Computed values

When PDMAT on a bare Ti(0001) slab (undissociated, 0.84 molecules/nm²) is calculated with vdW-DF2 (remark: partly dissociated, with a bond stretched by over 18%; at best metastable, as a reacted form is lower in r2SCAN+rVV10), the shortest Ta(adsorbate)-Ti(surface) bond length is 3.10 Å.